Calculated properties

With DFT (PBE), we obtain for Sc<sub>5</sub>InN<sub>6</sub> (No. 155) a ρ<sub>calc</sub> of 4.238 g/cm^3, an average nearest-neighbor distance of 2.156 angstrom, a lattice parameter along the a axis of 6.488 angstrom, a c lattice constant of 13.66 angstrom and a mean Sc-site bond distance (CN = 4) of 2.177 angstrom.
Calculations on WGa<sub>3</sub>Al<sub>3</sub>O<sub>12</sub> (No. 146) with DFT (PBEsol) yield a ρ<sub>calc</sub> of 6.085 g/cm^3, an average nearest-neighbor distance of 1.892 angstrom, a lattice parameter along the a axis of 8.762 angstrom, a c lattice constant of 8.200 angstrom and a mean Al-site bond distance (CN = 7) of 2.074 angstrom.